First-principles data

Formula; Space group; Functional; Remark; Heat of formation [eV atom⁻¹]; observed
Ca4MgSe5; R-3m; PBEsol; -; -1.88; -
gold cobalt sulfide AuCoS₂; R3̄m; SCAN; doubtful: it includes the strain energy of another functional's geometry; -0.52; -
LaFeAl4Ge2; R-3m; optPBE-vdW; -; -0.39; -
MoPtNi2; I-4m2; GAM; -; -0.09; -
Ge₂Sc₂Se₅; R3m; LDA; doubtful: it includes the strain energy of another functional's geometry; -0.98; -
strontium calcium oxide SrCaO₂; R3̄m; vdW-DF-C09; -; -3.31; -
Li2GeF6; P-31m; HSE06; -; -2.84; -
CdSSe₃Zn₃; R3m; PBEsol; -; -0.44; -
Zn5S2SeTe2; C2/m; PBEsol; -; -0.35; -
Mg-La compound Mg₃La; Fm3̄m; r2SCAN-L; -; -0.15; formation enthalpy -53.6 kJ/mol
CaC4O4; I41/amd; PBEsol; -; -1.18; -
TaNb5C6; P-6; PBEsol; -; -0.13; -
Mg-Ti-Rh compound Mg₃TiRh₄; R3̄m; SCAN; doubtful: it includes the strain energy of another functional's geometry; -0.77; -
PS₂Y₃; P3̄m1; PBEsol; -; -2.04; -
vanadium iron antimonide VFeSb; P6₃/mmc; HSE06; doubtful; 0.13; -
Li3Y2ScS3Te3; P31m; AM05; doubtful: it includes the strain energy of another functional's geometry; -1.47; -